Computed values

- bare TiN(100) surface, F atom (bonded to Ti of the surface) of reacted HF (split into F (on Ti) and H (on Ti)), at a coverage of 0.86/nm²: r2SCAN+rVV10 (remark: other products may be lower) bond length F-Ti (to the surface) 1.81 Å, height above the adsorbate-free surface's top heavy atom 2.0 Å
- clean Si-Co-Si trilayer-terminated CoSi2(111), F atom (bonded to Ti, and to Si of the surface; one of 2 alike) of intact adsorbed TiF4, at a coverage of 0.91/nm²: r2SCAN+rVV10 bond length F-Ti 2.04 Å, bond length F-Si (to the surface) 1.75 Å, height above the adsorbate-free surface's top heavy atom 1.7 Å
- hydroxylated alpha-phase Al2O3 (0001) with 15.3 × 10¹⁴ bridging OH groups per cm², F atom (bonded to Ti; one of 2 alike) of intact adsorbed TiF4, at a coverage of 0.73/nm²: r2SCAN+rVV10 bond length F-Ti 1.77 Å, height above the adsorbate-free surface's top heavy atom 3.0 Å
- bare C54-phase TiSi2(001), F atom (bonded to Ti of the surface; one of 2 alike) of reacted NF3 (split into N (on Si and Ti), F (on Si) and 2 × F (on Ti)), at a coverage of 0.64/nm²: r2SCAN+rVV10 (remark: the thin slab distorts; the surface is metastable, as it has a lower form; other products may be lower) bond length F-Ti (to the surface) 1.80 Å, height above the adsorbate-free surface's top heavy atom 1.9 Å